First-principles data

Task: estimate the r²SCAN+rVV10 result for the band of the bend of NH bonded to C and Hf (the lower in wavenumber of 2 such; one mode per cell) at the reacting site after the step O-HfCl3* + MeNH2 → O-HfCl2(NHMe)* + HCl (earlier: HfCl4 binds at O-H and loses Cl as HCl) on α-cristobalite SiO2(101) with 4.9 single silanols per nm² (1.6 nm² cell) (remark: such values missed their lab check in r2SCAN+rVV10; the product may have lower forms; less sure, as it couples to atoms that were held).
Answer: harmonic vibrational wavenumber ν̃ 551 1/cm and harmonic wavenumber after deuteration (H → D) 420 1/cm